Simulation summary

Formula  Space group  Method  Result
Ta₆W₅Al  Immm  PET-OMat-S (machine-learned potential)  shear modulus (Hill average) 81.09 GPa; Young's modulus (Hill average) 217.2 GPa; Poisson's ratio (Hill average) 0.340; longitudinal speed of sound in a polycrystal 4.501 km/s; transverse speed of sound in a polycrystal 2.218 km/s; elastic Debye temperature 288.0 K
HfZr₂TiN₄  P-6m2  MACE-MPA-0 (machine-learned potential)  shear modulus (Hill average) 145.0 GPa; Young's modulus (Hill average) 363.2 GPa; elastic constant C11 459.3 GPa; elastic constant C12 132.1 GPa; elastic constant C13 126.5 GPa; elastic constant C33 516.9 GPa